First-principles data

We ran DFT-PBE on Hf3CoPd2Ge3 (Amm2) and found that its lattice parameter a is 3.863 Å, its cell parameter along the b axis is 11.78 Å, its c-axis length is 6.539 Å, its density is 11.44 g/cm3, its average nearest-neighbor distance is 2.565 Å and its shortest interatomic distance d_min is 2.434 Å.
We ran DFT-r2SCAN on a neutral vacancy on the germanium sublattice (V_Ge) (next to 2 S and 1 Se) in a sheet of ordered GeS0.5Se0.5 (supercell of 36 atoms) and found that its work function Φ is 4.85 eV.
We ran DFT-r2SCAN on Ca3S2Se (P-6m2) and found that its theoretical direct band gap is 3.006 eV.
When a neutral vacancy on the zinc sublattice (V_Zn) in ordered Mg0.5Zn0.5O (Pmn2_1) (+0.8% biaxial strain in the (001) plane (hexagonal {0001}), 32-atom supercell, referenced to the pure elements) is calculated with DFT-PBE, the energy of formation is 5.69 eV.